Computed values

Crystal, Symmetry, Theory, Shortest wavelength at which a waveguide's dispersion is anomalous [nm]
triclinic Si4B30As4P, "P-1, No. 2", "MPB, on r2SCAN+rVV10 with the gap of HSE06", 544
InAl4As5, C2221, "MPB, on r2SCAN+rVV10 with the gap of HSE06", 712
tetragonal CaGeN2, "I-42d, No. 122", "MPB, on r2SCAN with the gap of HSE06", 587